First-principles data

tetragonal Ag<sub>4</sub>Cu in I4/m by DFT-LDA (remark: doubtful: it includes the strain energy of another functional's geometry) → enthalpy of formation 0.09 eV per atom
rhombohedral Ti<sub>2</sub>Cr<sub>2</sub>C<sub>3</sub> in R-3m by MACE-MPA-0 (machine-learned potential) → enthalpy of formation -0.30 eV per atom
triclinic In<sub>2</sub>Te<sub>3</sub> in P1, atomically thin sheet, 1-layer-thick film by SevenNet-l3i5+D3(BJ) (machine-learned potential) → enthalpy of formation -0.19 eV per atom
Ca2Ni2Ge in C2/c by DFT-LDA (remark: doubtful: it includes the strain energy of another functional's geometry) → enthalpy of formation -0.46 eV per atom
rhombohedral KCd<sub>2</sub>Zn<sub>2</sub>As<sub>3</sub> in R-3m by r2SCAN meta-GGA → enthalpy of formation -0.37 eV per atom
trigonal ordered GaTe<sub>0.375</sub>Se<sub>0.625</sub> in P3m1 by MACE-MPA-0+D3(BJ) (machine-learned potential) → enthalpy of formation -0.48 eV per atom
tetragonal Ti<sub>2</sub>CuH<sub>2</sub> in I4/mmm by HSE06 hybrid DFT (remark: doubtful: it includes the strain energy of another functional's geometry) → enthalpy of formation -0.32 eV per atom
triclinic Co<sub>2</sub>CuPtNi<sub>3</sub> in P-1 by HSE06 hybrid DFT (remark: doubtful: it includes the strain energy of another functional's geometry) → enthalpy of formation -0.12 eV per atom